According to r²SCAN, tetragonal ScIrPtIn in I-4m2 has a CIE L* of 78, a CIELAB a* (+ red, − green) of 1, a CIELAB b* of 5 and a chroma in the CIE L*a*b* colour space of 5. At the r²SCAN+rVV10 level, rhombohedral AsP in R-3m shows a 400–700 nm absorption cross section per volume of a sphere in water in the small-particle limit of 7.4 μm²/μm³ and a 700–1350 nm absorption cross section per volume of a sphere in water in the small-particle limit of 3.0 μm²/μm³. At the r²SCAN level, hexagonal NbPdSn in P63/mmc shows an average imaginary part of the interband relative permittivity (800–2500 nm) of 38. At the r²SCAN level, Sb-121 Moessbauer spectrometry of hexagonal SrRh6GeSb3 in P-6m2 shows a Sb isomer shift δ (vs. InSb) of 1.68 mm/s, a signed quadrupole coupling constant (QCC) of Sb of -5.01 mm/s, a Vzz at the Sb nucleus of 11.4 ×10²¹ V/m² and a η of the EFG at Sb of 0.74. According to r²SCAN, monoclinic CoNi in C2/m has a plasma frequency of 6.95 eV, a square root of the mean-square Fermi velocity of 4.84 ×10⁵ m/s, a λ × ρ0 of 6.72 ×10⁻¹⁶ Ω m², a minimum unscreened plasma frequency of 6.52 eV, a highest plasma frequency ωp in any direction of 7.45 eV and a best-axis ρλ of 5.44 ×10⁻¹⁶ Ω m². At the r²SCAN+rVV10 level, Rb3ScBi2 in Ibam shows a Bi 6p electron count per atom (filled states) of 4.5 and a Bi 6p-band center vs. VBM (occupied states) of -1.12 eV. At the r²SCAN+U level, K2NpSnCl8 in P2/m shows a μ0M of 0.086 T. According to r²SCAN, orthorhombic La3Pd2Pt2Ge4 in Immm has a La 5d electron count per atom (filled states) of 2.0, a centroid of the occupied La 5d PDOS (EF = 0) of -2.52 eV, a La 4f electron count per atom (filled states) of 0.2, a centroid of the occupied La 4f PDOS (EF = 0) of -1.91 eV, a Pd 4d electron count per atom (filled states) of 9.2 and a centroid of the occupied Pd 4d PDOS (EF = 0) of -3.50 eV. According to r²SCAN+rVV10 shifted to the HSE06 gap, monoclinic Tl2CeCl6 in P21/c has a principal refractive index at 589 nm (16° from a) of 2.06, a b-axis refractive index at 589 nm of 2.06 and a refractive index at 51° from [001] at a wavelength of 589 nm of 2.07. According to r²SCAN, orthorhombic Mg2PdPt in Cmmm has a N(EF) of 0.20 per eV per atom. According to r²SCAN, inverse perovskite Yb3PbO has a 400–700 nm absorption cross section per volume of a sphere in water in the small-particle limit of 15 μm²/μm³ and a 700–1350 nm absorption cross section per volume of a sphere in water in the small-particle limit of 5.3 μm²/μm³. According to HSE06, Ba6Te2Se3S in C2/m has a calculated bandgap of 2.45 eV. According to r²SCAN shifted to the HSE06 gap, orthorhombic calcium zirconate in Cmcm has a n∞ of 1.98, an electronic part of the relative permittivity (εel) of 3.94, a n(589 nm) of 2.02, a Δn(λ → ∞) of 0.019, an optical birefringence at 589 nm of 0.022 and an Abbe's number of 37. As measured, CaZrO3 (orthorhombic perovskite, Pnma) has a refractive index of 2.06 (at 589 nm, greatest principal value). According to r²SCAN, monoclinic ErHP4O12 in P21/c (remark: 4f levels left out) has a band gap pressure coefficient of 76.7 meV/GPa, a calculated dE_g/d ln V of -2.88 eV, a calculated V(∂Eg^dir/∂V) of -3.56 eV and a B of 37.6 GPa. According to r²SCAN+rVV10, monoclinic K3Nb2AsSe11 in Cc has an E above hull of 0.0 meV atom⁻¹, a cohesive energy per atom of 3.74 eV/atom and a calculated density of 4.41 g/cc. According to r²SCAN+rVV10, triclinic C19H20O4 in P1 has a mean Bader atomic volume of carbon of 8.8 Å3, a mean Bader atomic volume of hydrogen of 6.4 Å3 and a mean Bader atomic volume of oxygen of 16.9 Å3. According to r²SCAN, trigonal RbCdAsF6 in P312 has a density-of-states mass of conduction electrons of 15 mₑ, a conduction-band effective DOS at 300 K of 1.4e+21 cm^-3, an energy difference between the first and second conduction bands of 0.54 eV, a mh* of 11 mₑ, a DOS effective mass m*_DOS (holes) of 15 mₑ and a NV (300 K) of 1.5e+21 cm^-3. According to r²SCAN+rVV10, wurtzite HgS in P63mc has a Vzz at the S nucleus of -0.01 ×10²¹ V/m². At the r²SCAN+rVV10 level, Zn(HSeO3)2·2H2O in P21/c shows a conduction-band effective mass of 2.20 mₑ. According to r²SCAN, triclinic RbNa(O2)2 in P-1 has an electron effective mass at 9° from the normal to the ac plane of 3.5 mₑ, an electron effective mass at 26° from the a axis of 4.0 mₑ and a me* (4° from [101]) of 19 mₑ. According to r²SCAN, orthorhombic CsPuSF2 in Cmcm has a N(EF) of 0.022 per eV per atom. According to r²SCAN, orthorhombic CaY5Rh6 in Immm has a 400–700 nm absorption cross section per volume of a sphere in water in the small-particle limit of 25 μm²/μm³ and a 700–1350 nm absorption cross section per volume of a sphere in water in the small-particle limit of 6.1 μm²/μm³. According to r²SCAN+rVV10 shifted to the HSE06 gap, tetragonal Gd2O2BrCl in P4mm has a n∞ of 1.99, an electronic part of the relative permittivity (εel) of 3.98, a n(589 nm) of 2.03, a Δn(λ → ∞) of 0.050, an optical birefringence at 589 nm of 0.052 and an Abbe's number of 47. At the r²SCAN shifted to the HSE06 gap level, monoclinic potassium dithioferrate in C2/c shows a b-axis refractive index at 589 nm of 2.31, a n(589 nm) nearly ⊥ bc of 2.39 and a refractive index at 5° from [001] at a wavelength of 589 nm of 2.71.